Task: estimate the HSE06 + spin-orbit coupling result for electrons as charge carriers in VInCa₂O₆ (space group P2₁/c).
Answer: Seebeck coefficient at 300 K (doping 1e+18 per cm³) -585 μV/K, Seebeck coefficient at 300 K (doping 1e+19 per cm³) -389 μV/K, Seebeck coefficient at 300 K (doping 1e+20 per cm³) -214 μV/K and Seebeck coefficient at 300 K (doping 1e+21 per cm³) -113 μV/K

Q: What does r²SCAN + spin-orbit coupling give for free holes in Sn₃O₄ (tritin tetroxide) (space group P2₁/c)?
A: The Seebeck coefficient at 300 K (doping 1e+18 per cm³) is 671 μV/K, the Seebeck coefficient at 300 K (doping 1e+19 per cm³) is 473 μV/K, the Seebeck coefficient at 300 K (doping 1e+20 per cm³) is 277 μV/K and the Seebeck coefficient at 300 K (doping 1e+21 per cm³) is 97 μV/K.

Q: What does HSE06 + spin-orbit coupling give for holes in In(NO3)3 (space group Cc) (remark: The holes are so heavy that they may hop rather than move in bands, which the calculation assumes)?
A: The Seebeck coefficient at 300 K (doping 1e+18 per cm³) is 738 μV/K, the Seebeck coefficient at 300 K (doping 1e+19 per cm³) is 540 μV/K, the Seebeck coefficient at 300 K (doping 1e+20 per cm³) is 341 μV/K and the Seebeck coefficient at 300 K (doping 1e+21 per cm³) is 131 μV/K.

Task: estimate the HSE06 + spin-orbit coupling result for free holes in CaAl₂Si₂O₈ (CAS2) (space group P2₁) (remark: The holes are so heavy that they may hop rather than move in bands, which the calculation assumes).
Answer: Seebeck coefficient at 300 K (doping 1e+18 per cm³) 689 μV/K, Seebeck coefficient at 300 K (doping 1e+19 per cm³) 491 μV/K, Seebeck coefficient at 300 K (doping 1e+20 per cm³) 294 μV/K and Seebeck coefficient at 300 K (doping 1e+21 per cm³) 107 μV/K

Task: estimate the HSE06 + spin-orbit coupling result for electrons in CaNbF7 (space group P21/m) (remark: The electrons are so heavy that they may hop rather than move in bands, which the calculation assumes).
Answer: Seebeck coefficient at 300 K (doping 1e+18 per cm³) -800 μV/K, Seebeck coefficient at 300 K (doping 1e+19 per cm³) -602 μV/K, Seebeck coefficient at 300 K (doping 1e+20 per cm³) -404 μV/K and Seebeck coefficient at 300 K (doping 1e+21 per cm³) -207 μV/K

Q: What does HSE06 + spin-orbit coupling give for holes in BiF3 (space group Pnma)?
A: The Seebeck coefficient at 300 K (doping 1e+18 per cm³) is 731 μV/K, the Seebeck coefficient at 300 K (doping 1e+19 per cm³) is 532 μV/K, the Seebeck coefficient at 300 K (doping 1e+20 per cm³) is 334 μV/K and the Seebeck coefficient at 300 K (doping 1e+21 per cm³) is 138 μV/K.

Q: What does HSE06 + spin-orbit coupling give for electrons in rhombohedral BiI3 (space group R-3)?
A: The Seebeck coefficient at 300 K (doping 1e+18 per cm³) is -519 μV/K, the Seebeck coefficient at 300 K (doping 1e+19 per cm³) is -323 μV/K, the Seebeck coefficient at 300 K (doping 1e+20 per cm³) is -142 μV/K and the Seebeck coefficient at 300 K (doping 1e+21 per cm³) is -28 μV/K.

Q: What does r²SCAN + spin-orbit coupling give for electrons as charge carriers in Lu₂Hf₂O₇ (lutetium hafnate) (space group C2/m)?
A: The Seebeck coefficient at 300 K (doping 1e+18 per cm³) is -396 μV/K, the Seebeck coefficient at 300 K (doping 1e+19 per cm³) is -206 μV/K and the Seebeck coefficient at 300 K (doping 1e+20 per cm³) is -64 μV/K.

Task: estimate the r²SCAN + spin-orbit coupling result for free holes in MgP₂O₆ (magnesium metaphosphate) (space group C2/c).
Answer: Seebeck coefficient at 300 K (doping 1e+18 per cm³) 718 μV/K, Seebeck coefficient at 300 K (doping 1e+19 per cm³) 519 μV/K, Seebeck coefficient at 300 K (doping 1e+20 per cm³) 321 μV/K and Seebeck coefficient at 300 K (doping 1e+21 per cm³) 126 μV/K

Task: estimate the r²SCAN + spin-orbit coupling result for electrons as charge carriers in LaSbF₈ (space group P2₁/m).
Answer: Seebeck coefficient at 300 K (doping 1e+18 per cm³) -496 μV/K, Seebeck coefficient at 300 K (doping 1e+19 per cm³) -301 μV/K, Seebeck coefficient at 300 K (doping 1e+20 per cm³) -126 μV/K and Seebeck coefficient at 300 K (doping 1e+21 per cm³) -33 μV/K

Task: estimate the HSE06 + spin-orbit coupling result for electrons as charge carriers in Ni2In-type calcium fluoride (space group P6₃/mmc).
Answer: Seebeck coefficient at 300 K (doping 1e+18 per cm³) -431 μV/K, Seebeck coefficient at 300 K (doping 1e+19 per cm³) -238 μV/K and Seebeck coefficient at 300 K (doping 1e+20 per cm³) -84 μV/K

Q: What does HSE06 + spin-orbit coupling give for free holes in InO(OH) (indium oxyhydroxide) (space group Pmn2₁)?
A: The Seebeck coefficient at 300 K (doping 1e+18 per cm³) is 687 μV/K, the Seebeck coefficient at 300 K (doping 1e+19 per cm³) is 489 μV/K, the Seebeck coefficient at 300 K (doping 1e+20 per cm³) is 299 μV/K and the Seebeck coefficient at 300 K (doping 1e+21 per cm³) is 155 μV/K.

Q: What does HSE06 + spin-orbit coupling give for free holes in WSc₂O₆ (space group P321) (remark: The holes are so heavy that they may hop rather than move in bands, which the calculation assumes)?
A: The Seebeck coefficient at 300 K (doping 1e+18 per cm³) is 756 μV/K, the Seebeck coefficient at 300 K (doping 1e+19 per cm³) is 558 μV/K, the Seebeck coefficient at 300 K (doping 1e+20 per cm³) is 360 μV/K and the Seebeck coefficient at 300 K (doping 1e+21 per cm³) is 166 μV/K.

Q: What does r²SCAN + spin-orbit coupling give for electrons as charge carriers in tetragonal magnesium fluoride?
A: The Seebeck coefficient at 300 K (doping 1e+18 per cm³) is -413 μV/K, the Seebeck coefficient at 300 K (doping 1e+19 per cm³) is -222 μV/K and the Seebeck coefficient at 300 K (doping 1e+20 per cm³) is -73 μV/K.

Task: estimate the r²SCAN + spin-orbit coupling result for free holes in SrTiF₆ (strontium hexafluorotitanate) (space group Fm-3m) (remark: The holes are so heavy that they may hop rather than move in bands, which the calculation assumes).
Answer: Seebeck coefficient at 300 K (doping 1e+18 per cm³) 853 μV/K, Seebeck coefficient at 300 K (doping 1e+19 per cm³) 654 μV/K, Seebeck coefficient at 300 K (doping 1e+20 per cm³) 456 μV/K and Seebeck coefficient at 300 K (doping 1e+21 per cm³) 258 μV/K

Q: What does HSE06 + spin-orbit coupling give for free holes in RhInBa₃O₆ (space group R-3c)?
A: The Seebeck coefficient at 300 K (doping 1e+18 per cm³) is 739 μV/K, the Seebeck coefficient at 300 K (doping 1e+19 per cm³) is 541 μV/K, the Seebeck coefficient at 300 K (doping 1e+20 per cm³) is 342 μV/K and the Seebeck coefficient at 300 K (doping 1e+21 per cm³) is 144 μV/K.

Q: What does r²SCAN + spin-orbit coupling give for electrons as charge carriers in SnZrSrBaO₆ (space group F-43m)?
A: The Seebeck coefficient at 300 K (doping 1e+18 per cm³) is -504 μV/K, the Seebeck coefficient at 300 K (doping 1e+19 per cm³) is -309 μV/K, the Seebeck coefficient at 300 K (doping 1e+20 per cm³) is -147 μV/K and the Seebeck coefficient at 300 K (doping 1e+21 per cm³) is -74 μV/K.

Task: estimate the HSE06 + spin-orbit coupling result for electrons as charge carriers in CaTiO₃ (calcium titanium oxide) (space group Cmcm).
Answer: Seebeck coefficient at 300 K (doping 1e+18 per cm³) -561 μV/K, Seebeck coefficient at 300 K (doping 1e+19 per cm³) -365 μV/K, Seebeck coefficient at 300 K (doping 1e+20 per cm³) -188 μV/K and Seebeck coefficient at 300 K (doping 1e+21 per cm³) -73 μV/K

Q: What does r²SCAN + spin-orbit coupling give for electrons as charge carriers in AgInTe₂ (silver indium telluride) (space group Pna2₁) (remark: The undoped crystal's own electrons and holes change the coefficient by 10 μV/K or more up to 10¹⁸ per cm³ at 900 K, and the second set's often at heavier doping and lower temperature too. Those values hang on the gap, and on giving electrons and holes the same relaxation time. r2SCAN usually makes a gap too narrow. HSE06 gives these bands a gap of 0.85 eV)?
A: The Seebeck coefficient at 300 K (doping 1e+18 per cm³) is -164 μV/K and the Seebeck coefficient at 300 K (doping 1e+19 per cm³) is -54 μV/K.

Q: What does HSE06 + spin-orbit coupling give for free holes in pirquitasite (silver zinc tin sulfide) (space group I-4)?
A: The Seebeck coefficient at 300 K (doping 1e+18 per cm³) is 498 μV/K, the Seebeck coefficient at 300 K (doping 1e+19 per cm³) is 308 μV/K, the Seebeck coefficient at 300 K (doping 1e+20 per cm³) is 160 μV/K and the Seebeck coefficient at 300 K (doping 1e+21 per cm³) is 68 μV/K.

Task: estimate the r²SCAN + spin-orbit coupling result for electrons in Zn(NO3)2 (space group R-3) (remark: The electrons are so heavy that they may hop rather than move in bands, which the calculation assumes).
Answer: Seebeck coefficient at 300 K (doping 1e+18 per cm³) -742 μV/K, Seebeck coefficient at 300 K (doping 1e+19 per cm³) -544 μV/K, Seebeck coefficient at 300 K (doping 1e+20 per cm³) -349 μV/K and Seebeck coefficient at 300 K (doping 1e+21 per cm³) -173 μV/K

Task: estimate the r²SCAN + spin-orbit coupling result for free holes in Ti₃Sr₂O₈ (space group C2/m).
Answer: Seebeck coefficient at 300 K (doping 1e+18 per cm³) 692 μV/K, Seebeck coefficient at 300 K (doping 1e+19 per cm³) 494 μV/K, Seebeck coefficient at 300 K (doping 1e+20 per cm³) 297 μV/K and Seebeck coefficient at 300 K (doping 1e+21 per cm³) 118 μV/K

Task: estimate the r²SCAN + spin-orbit coupling result for electrons as charge carriers in Ta₃LiO₈ (space group P2₁/c).
Answer: Seebeck coefficient at 300 K (doping 1e+18 per cm³) -669 μV/K, Seebeck coefficient at 300 K (doping 1e+19 per cm³) -471 μV/K, Seebeck coefficient at 300 K (doping 1e+20 per cm³) -276 μV/K and Seebeck coefficient at 300 K (doping 1e+21 per cm³) -103 μV/K

Q: What does HSE06 + spin-orbit coupling give for electrons as charge carriers in AlMg₁₄CuO₁₆ (space group P4/mmm)?
A: The Seebeck coefficient at 300 K (doping 1e+18 per cm³) is -358 μV/K, the Seebeck coefficient at 300 K (doping 1e+19 per cm³) is -173 μV/K and the Seebeck coefficient at 300 K (doping 1e+20 per cm³) is -49 μV/K.